{"formula": "BaSrPt2Ge6", "sg": "Amm2", "case": "-1.5% uniaxial strain along [001]", "xc": "PET-MAD-S 1.6 (machine-learned potential)", "mean atomic volume [Å³ per atom]": 21.0}
{"formula": "AlInMgO4", "sg": "R3m", "case": "+1% uniaxial strain along [0001]", "xc": "DFT (PBEsol)", "mean atomic volume [Å³ per atom]": 11.2}